DFT results

| Compound | Case | Theory | Remark | Result |
|---|---|---|---|---|
| clean InN(0001) with a 2×2 In-adatom reconstruction | reaction Si2H6(g) → SiH3* + SiH3* (dissociative adsorption; SiH3 goes to the In adatom and SiH3 to the In rest atom) at an adatom and the nearest rest atom (bare In and bare In), periodic surface cell, 1.30 nm² | transition-state theory on rev-vdW-DF2//r2SCAN+rVV10 | r2SCAN+rVV10 missed its lab check on barriers; a lower path may exist; its electronic state is in doubt; the surface has already gained unpaired spins | log10 of the rate constant in s⁻¹ from the adsorbed state at 400 °C 5.7; log10 of the rate constant in s⁻¹ from the adsorbed state at 550 °C 6.9; log10 of the rate constant in s⁻¹ from the adsorbed state at 700 °C 7.8 |
| decomposition of adsorbed Ru(CH2C(CH)CH2)(CO)3 to adsorbed Ru(CO)3 and CH2C(CH)CH2 species on the Al/Ru-terminated (110) surface of RuAl | - | harmonic transition-state theory on rev-vdW-DF2 | this method missed its lab check on barriers; a ligand is bound by another atom than usual; the barrier may be far too high, as the path may not begin at the reactant's lowest pose | log10(kf/s⁻¹) at 200 °C 5.6; log10(kf/s⁻¹) at 300 °C 6.9; log10(kf/s⁻¹) at 400 °C 7.9 |
| 4H-CSi | Al_Si–Si_C complex, on the quasi-cubic site of C and the quasi-cubic site of Si, net spin 0 μB at charge +1 and 1 μB at charge 0 | DD-r2SCAN + one-dimensional multiphonon theory with HSE06 coupling | such values missed their lab check badly, and real capture can be far faster | hole-capture cross section of the 0 charge state at 300 K, direct multiphonon process 1.2e-17 cm² |
| Al(CH3CH(CH2)CH3)2(EtCp)_ads → Al(CH3CH(CH2)CH3)(EtCp)_ads + CH3CH(CH2)CH3_ads on the Al-terminated Ni2Al3 (10-11) surface | - | harmonic transition-state theory on optB88-vdW//rev-vdW-DF2 | the same calculation in rev-vdW-DF2 missed its lab check on barriers; the barrier may be too low, as DFT didn't follow the whole path | log10 of the reactive uptake coefficient per gas-surface collision at T = 300 °C 0.0 |